{"formula": "AlMg3Sc4", "sg": "P4/mmm, No. 123", "case": "neutral scandium-on-aluminum antisite defect, 32-atom cell, from the pure elements", "xc": "vdW-DF2", "formation energy [eV]": 1.41}
{"formula": "Mn2NbV", "sg": "P4/mmm, No. 123", "case": "magnesium dopant on a manganese site, 12.5% Mg", "xc": "DFT-HSE06", "density of states within about 0.4 eV of the Fermi level [states/eV per atom]": 0.373}
{"formula": "C2N4SrZn", "sg": "P2_1/m, No. 11", "case": "neutral carbon-on-zinc antisite defect, 32-atom cell, from the pure elements", "xc": "SG4", "formation energy [eV]": 2.72}
{"formula": "HgZnTe2", "sg": "I-42d", "case": "Bi substituting for Te, 1 in 16", "xc": "DFT-PBEsol", "substitution energy [eV]": 1.38}